DFT results

crystal & case & functional & remark & thermochemical threshold E_th(0 K) [eV] \\
\hline
gas-phase electron-impact dissociative ionization e + MoCl2 → MoCl⁺ + Cl + 2e & - & CCSD(T)//ωB97X-D3(BJ) & not checked against measurements & 12.06 \\
gas-phase dissociative electron attachment e⁻ + MoCp(NH2) → MoCp + NH2⁻ & - & PBE0-D3(BJ)//ωB97X-D3(BJ) & not checked against measurements & 3.63 \\
the gas-phase dissociative ionization e⁻ + 4-CF3C6H4NH2 → C7H6F2N⁺ (SMILES Nc1ccc([C](F)F)cc1) + F + 2 e⁻ & parent molecule: 4-(trifluoromethyl)aniline & ωB97M-V//ωB97X-D3(BJ) & - & 11.09 \\
gas-phase dissociative ionization e⁻ + AlMe2(vinyl) → AlMe(vinyl) + CH3⁺ + 2 e⁻ & - & B2GP-PLYP-D3(BJ)//ωB97X-D3(BJ) & not checked against measurements & 13.25 \\
the gas-phase dissociative ionization e⁻ + GaMe2(tBu) → GaMe(tBu)⁺ + CH3 + 2 e⁻ & - & ωB97M-V//ωB97X-D3(BJ) & not checked against measurements & 8.92 \\
the gas-phase dissociative electron attachment e⁻ + MoO2Cl(NEtMe) → MoO2Cl⁻ + NEtMe & - & PBE0-D3(BJ)//ωB97X-D3(BJ) & not checked against measurements; a ground state's spin is unsure & 1.13 \\
dissociative electron attachment to gas-phase SnHCl2 yielding SnCl2⁻ + H & - & r2SCAN-D4//ωB97X-D3(BJ) & not checked against measurements & -0.53 \\
the gas-phase dissociative electron attachment e⁻ + ZrEtCl3 → ZrEtCl2 + Cl⁻ & - & r2SCAN-D4//ωB97X-D3(BJ) & not checked against measurements & 1.51 \\
the gas-phase ion-pair formation e⁻ + GeHBr → GeH⁺ + Br⁻ + e⁻ & - & r2SCAN-D4//ωB97X-D3(BJ) & not checked against measurements & 8.21 \\
the gas-phase dissociative ionization e⁻ + SiMe2(OEt) → SiMe(OEt)⁺ + CH3 + 2 e⁻ & - & CCSD(T)//ωB97X-D3(BJ) & not checked against measurements & 10.04 \\
ionizing electron–molecule collision e + Be(OH) → OH + Be⁺ + 2e in the gas phase & - & ωB97M-V//ωB97X-D3(BJ) & not checked against measurements & 13.48 \\
gas-phase dissociative electron attachment e⁻ + Sn(tBu)(NMe2)2 → Sn(NMe2)2 + tBu⁻ & - & PBE0-D3(BJ)//ωB97X-D3(BJ) & not checked against measurements & 0.78 \\